PBEsol predicts that La,Ce-codoped polar orthorhombic (Pca2_1) ZrO2 with La on 12.5% and Ce on 6.25% of the cation sites and compensating vacancies on 3.12% of the O sites (cell and ions relaxed to zero stress, single Zr26La4Ce2O62 SQS cell) (remark: not checked against measurements; the polar phase is strongly distorted) has an arithmetic mean of the Voigt and Reuss bulk moduli of 195 GPa and an arithmetic mean of the Voigt and Reuss shear moduli of 80 GPa.
LDA predicts that Hf0.75Zr0.25O2, polar orthorhombic phase (Pca21) (cell and ions relaxed to zero stress, single Hf24Zr8O64 SQS cell) (remark: not checked against measurements) has an arithmetic mean of the Voigt and Reuss bulk moduli of 236 GPa and an arithmetic mean of the Voigt and Reuss shear moduli of 118 GPa.
PBEsol gives polar orthorhombic (Pca21) Hf0.5Zr0.5O2 with Ca on 6.25% of the cation sites and Nb on 12.5% of the cation sites (cell and ions relaxed to zero stress, single Hf13Zr13Nb4Ca2O64 SQS cell) (remark: not checked against measurements) an arithmetic mean of the Voigt and Reuss bulk moduli of 197 GPa and an arithmetic mean of the Voigt and Reuss shear moduli of 99 GPa.
r2SCAN+rVV10 gives Al-substituted polar orthorhombic Hf0.5Zr0.5O2 with Al on 12.5% of cation sites and 3.12% of the O sites vacant to compensate it (cell and ions relaxed to zero stress, single Hf14Zr14Al4O62 SQS cell) (remark: not checked against measurements; the polar phase is strongly distorted; a more distorted form of the stress-free polar phase is lower; uncertain, as one strain is very soft) an arithmetic mean of the Voigt and Reuss bulk moduli of 186 GPa and an arithmetic mean of the Voigt and Reuss shear moduli of 74 GPa.
r2SCAN gives Al,Ce-codoped polar orthorhombic (Pca2_1) ZrO2 with Al on 6.25% and Ce on 3.12% of the cation sites and compensating vacancies on 1.56% of the O sites (cell and ions relaxed to zero stress, single Zr29Al2CeO63 SQS cell) (remark: not checked against measurements) an arithmetic mean of the Voigt and Reuss bulk moduli of 193 GPa and an arithmetic mean of the Voigt and Reuss shear moduli of 89 GPa.
r2SCAN predicts that Ge-doped, O-deficient polar orthorhombic Pca2_1 ZrO2 with Ge on 6.25% of cation sites and uncompensated vacancies on 1.56% of O sites (cell and ions relaxed to zero stress, single Zr30Ge2O63 SQS cell) (remark: not checked against measurements) has an arithmetic mean of the Voigt and Reuss bulk moduli of 185 GPa and an arithmetic mean of the Voigt and Reuss shear moduli of 92 GPa.
r2SCAN+rVV10 predicts that Hf0.5Zr0.5O2:Zn (9.38 cat%) in the monoclinic P21/c phase with compensating V_O on 4.69% of sites (cell and ions relaxed to zero stress, single Zr15Hf14Zn3O61 SQS cell) (remark: not checked against measurements) has an arithmetic mean of the Voigt and Reuss bulk moduli of 196 GPa and an arithmetic mean of the Voigt and Reuss shear moduli of 84 GPa.
r2SCAN gives polar orthorhombic (Pca21) HfO2 with In on 12.5% of the cation sites and Ta on 12.5% of the cation sites (cell and ions relaxed to zero stress, single Hf24In4Ta4O64 SQS cell) (remark: not checked against measurements) an arithmetic mean of the Voigt and Reuss bulk moduli of 195 GPa and an arithmetic mean of the Voigt and Reuss shear moduli of 107 GPa.
r2SCAN+rVV10 gives polar orthorhombic (Pca21) Hf0.5Zr0.5O2 with Ni on 9.38% of the cation sites and compensating vacancies on 4.69% of the O sites (stress-free, one quasi-random Zr15Hf14Ni3O61 cell) (remark: not checked against measurements) an arithmetic mean of the Voigt and Reuss bulk moduli of 199 GPa and an arithmetic mean of the Voigt and Reuss shear moduli of 87 GPa.
r2SCAN+rVV10 predicts that (Al, V)-codoped t-HfO2 (P42/nmc) with dopants on 3.12% and 3.12% of cation sites, respectively (cell and ions relaxed to zero stress, single Hf30AlVO64 SQS cell) (remark: not checked against measurements; the tetragonal cell is distorted, and is tetragonal only on average) has an arithmetic mean of the Voigt and Reuss bulk moduli of 210 GPa and an arithmetic mean of the Voigt and Reuss shear moduli of 37 GPa.
LDA predicts that polar orthorhombic (Pca21) HfO2 with Sc on 12.5% of the cation sites and Nb on 12.5% of the cation sites (stress-free, one quasi-random Hf24Sc4Nb4O64 cell) (remark: not checked against measurements) has an arithmetic mean of the Voigt and Reuss bulk moduli of 226 GPa and an arithmetic mean of the Voigt and Reuss shear moduli of 115 GPa.
r2SCAN+rVV10 predicts that (La, Ta)-codoped t-Hf0.5Zr0.5O2 (P42/nmc) with dopants on 12.5% and 12.5% of cation sites, respectively (cell and ions relaxed to zero stress, single Hf12Zr12La4Ta4O64 SQS cell) (remark: not checked against measurements; the tetragonal cell is distorted, and is tetragonal only on average; the atoms moved further after the cell was relaxed, which leaves some stress) has an arithmetic mean of the Voigt and Reuss bulk moduli of 189 GPa and an arithmetic mean of the Voigt and Reuss shear moduli of 67 GPa.